Calculated properties

Compound	Symmetry	Theory	Remark	Result
SnPb3Te4	Pm-3m	optB88-vdW	-	harmonic mean of the directional hole effective masses 0.062 mₑ; G_VRH 23.45 GPa; Young's modulus E in the Hill approximation 58.21 GPa; highest Gamma-point phonon wavenumber of the calculated cell 71.02 cm^-1; E_mix (ref. PbTe and SnTe, both Fm-3m) 2.194 meV per atom; ν_VRH 0.241
In3AsS2Se4	Cm	r²SCAN+D3(BJ)	doubtful	harmonic mean of the directional hole effective masses 0.597 mₑ
Ca2SbH	P4/nmm	DFT-PBEsol	-	harmonic mean of the directional hole effective masses 0.411 mₑ; G_VRH 33.65 GPa; Young's modulus E in the Hill approximation 80.93 GPa; C11 85.02 GPa; C12 27.57 GPa
PbHgSSe	P3m1	GLLB-SC	-	harmonic mean of the directional hole effective masses 0.726 mₑ
Fr2Li3Cl5	C2/m	DFT-PBEsol	-	harmonic mean of the directional hole effective masses 1.622 mₑ; G_VRH 9.59 GPa; Young's modulus E in the Hill approximation 24.72 GPa; ν_VRH 0.289; polycrystalline longitudinal elastic wave velocity vl 2.841 km/s
Ag4Cd2Si2SeS7	Pm	MS-PBEl	-	harmonic mean of the directional hole effective masses 0.811 mₑ
Rb2CaSnO4	P2/m	r²SCAN+D3(BJ)	doubtful	harmonic mean of the directional hole effective masses 1.353 mₑ
BaSb2O4	R-3m	rMGGAC	-	harmonic mean of the directional hole effective masses 1.504 mₑ